Computed values

formula & method & minimum adsorbate–surface C–Ir distance [Å] & longest C-C bond length in the adsorbate [Å] \\
\hline
cyclo[CCH2CH2CHCCHCH2CH] adsorbed on Ir(111) & rev-vdW-DF2 & 2.04 & 1.54 \\